Calculated properties

Al3Zn2 [C2/m], In on the Zn site (InZn), 1 of 14 replaced / revPBE (remark: doubtful: it includes the strain energy of another functional's geometry) / substitution energy 0.83 eV
Si2CGe [R3m], B substituting for C (site 2 of 2), 1 in 8 / DFT (LDA) (remark: doubtful: it includes the strain energy of another functional's geometry) / substitution energy -0.92 eV
Al2YLaO6 [R32], Si on the Al site (SiAl), 1 of 8 replaced / DFT (LDA) (remark: doubtful: it includes the strain energy of another functional's geometry) / substitution energy 3.45 eV
TaN [P6_3/mmc], P on the N site (PN), 1 of 18 replaced / LAK (remark: doubtful: it includes the strain energy of another functional's geometry) / substitution energy 4.03 eV